Calculated properties

r2SCAN meta-GGA predicts that Co4Al2O9 [P-3c1] has a shear modulus μ of 163 GPa and a Young's modulus E of 406 GPa.
r2SCAN meta-GGA gives orthorhombic In4NiSr [Cmcm, orthorhombic] a shear modulus μ of 30 GPa and a Young's modulus E of 77 GPa.
r2SCAN+rVV10 gives monoclinic H3PtSr [C2/c, monoclinic] a shear modulus μ of 22 GPa and a Young's modulus E of 58 GPa.
r2SCAN+rVV10 gives hexagonal ordered InSe0.75S0.25 [P63mc, hexagonal] a shear modulus μ of 16 GPa and a Young's modulus E of 40 GPa.
DFT (PBEsol) gives ZrCoP [Pnma] a shear modulus μ of 128 GPa and a Young's modulus E of 321 GPa.
r2SCAN meta-GGA gives B2 BeCu a shear modulus μ of 81 GPa and a Young's modulus E of 206 GPa.
r2SCAN+rVV10 predicts that NaLi2YP2 [P-3m1] has a shear modulus μ of 50 GPa and a Young's modulus E of 115 GPa.
r2SCAN+U predicts that orthorhombic NaNi2O4 [Imma, orthorhombic] has a shear modulus μ of 38 GPa and a Young's modulus E of 106 GPa.
r2SCAN meta-GGA gives monoclinic N4OSi3Zn [C2/m, monoclinic] a shear modulus μ of 91 GPa and a Young's modulus E of 229 GPa.
r2SCAN meta-GGA gives monoclinic Cs2Se3V [C2/m, monoclinic] a shear modulus μ of 7 GPa and a Young's modulus E of 18 GPa.
r2SCAN meta-GGA predicts that NbMo2Al [Fm-3m] has a shear modulus μ of 55 GPa and a Young's modulus E of 152 GPa.
r2SCAN+U gives NiPdO3 [R3c] a shear modulus μ of 95 GPa and a Young's modulus E of 248 GPa.
r2SCAN meta-GGA predicts that Sc6Ni18Ge11 [Immm] has a shear modulus μ of 72 GPa and a Young's modulus E of 187 GPa.
r2SCAN meta-GGA gives rhombohedral Al4Be6NaO15Sb [R3m, rhombohedral] a shear modulus μ of 125 GPa and a Young's modulus E of 306 GPa.
DFT-LDA gives monoclinic AcBaO6ScZr [C2/m, monoclinic] a shear modulus μ of 86 GPa and a Young's modulus E of 222 GPa.
r2SCAN meta-GGA gives trigonal Ca4N5Sc3 [P-3m1, trigonal] a shear modulus μ of 24 GPa and a Young's modulus E of 64 GPa.
r2SCAN meta-GGA gives orthorhombic As2Be3Li3P [Cmme, orthorhombic] a shear modulus μ of 40 GPa and a Young's modulus E of 97 GPa.
Experiment gives O2Ti (rutile, P42/mnm) a shear modulus of 108.1 GPa and a Young's modulus of 290 GPa. r2SCAN meta-GGA gives O2Ti-OI [Pbca, orthorhombic] a shear modulus μ of 111 GPa and a Young's modulus E of 287 GPa.
r2SCAN meta-GGA gives orthorhombic BrMgNZn [Pna21, orthorhombic] a shear modulus μ of 21 GPa and a Young's modulus E of 55 GPa.
r2SCAN+rVV10 gives monoclinic ordered CdIn3SnAs0.5P4.5 [P2, monoclinic] a shear modulus μ of 32 GPa and a Young's modulus E of 83 GPa.
r2SCAN+rVV10 gives triclinic ordered ZnIn3.75Ga0.25ON4 [P1, triclinic] a shear modulus μ of 51 GPa and a Young's modulus E of 138 GPa.
r2SCAN meta-GGA gives cubic Ba3Lu2Mg2O11Zn3 [F-43m, cubic] a shear modulus μ of 49 GPa and a Young's modulus E of 128 GPa.
r2SCAN meta-GGA gives hexagonal C2ReSc [P63/mmc, hexagonal] a shear modulus μ of 197 GPa and a Young's modulus E of 482 GPa.
r2SCAN meta-GGA gives Sc5Ge3 [P63/mcm] a shear modulus μ of 73 GPa and a Young's modulus E of 172 GPa.